Computed values

## trigonal Al3In3PAs5 (P3m1, no. 156)
DFT (LDA) results
formation energy: -0.32 eV per atom

## rhombohedral Li2VNbO6 (lithium vanadium niobium oxide) (R-3, no. 148)
DFT-PBE results
formation energy: -2.37 eV per atom

## tetragonal TiSi2C3 (I-4m2, no. 119)
DFT-r2SCAN results
formation energy: -0.23 eV per atom

## trigonal ordered Sn0.5Ge0.5Se2 (P-3m1, no. 164)
DFT (LDA) results
remark: doubtful: it includes the strain energy of another functional's geometry
formation energy: -0.21 eV per atom

## orthorhombic AlPb2NbO6 (aluminum lead niobium oxide) (Pmm2, no. 25)
SevenNet-l3i5 (machine-learned potential) results
formation energy: -2.08 eV per atom

## orthorhombic InCuS (indium copper sulfide) (Cmme, no. 67)
DFT-PBE results
formation energy: -0.04 eV per atom

## tetragonal GeSiCSn (P-4m2, no. 115)
DFT-PBE results
formation energy: 0.52 eV per atom

## tetragonal Tl2SiBrI5 (I4mm, no. 107)
DFT-PBEsol results
formation energy: -0.62 eV per atom

## tetragonal Ba2TiSnO6 (barium titanium tin oxide) (P4/mmm, no. 123)
DFT-r2SCAN results
formation energy: -2.95 eV per atom

## trigonal Lu2ScMg9 intermetallic (P-3m1, no. 164)
PW91 results
remark: doubtful: it includes the strain energy of another functional's geometry
formation energy: -0.02 eV per atom

## tetragonal Co4Sc4Ge5Si2 (I4/mmm, no. 139)
DFT-PBE results
formation energy: -0.67 eV per atom

## trigonal CoPt2Ni intermetallic (P3m1, no. 156)
DFT-r2SCAN results
formation energy: -0.03 eV per atom

## tetragonal SmZnSi (samarium zinc silicide) (P4/nmm, no. 129)
MACE-MPA-0 (machine-learned potential) results
formation energy: -0.55 eV per atom

## orthorhombic NiCoB (nickel cobalt boride) (Fmmm, no. 69)
DFT (LDA) results
remark: doubtful: it includes the strain energy of another functional's geometry
formation energy: -0.36 eV per atom

## trigonal ordered Mg0.75Zn0.25Se (P3m1, no. 156)
DFT-PBEsol results
formation energy: -1.07 eV per atom

## orthorhombic TaScSiGe (Pmc21, no. 26)
DFT-PBE results
remark: doubtful: it includes the strain energy of another functional's geometry
formation energy: -0.51 eV per atom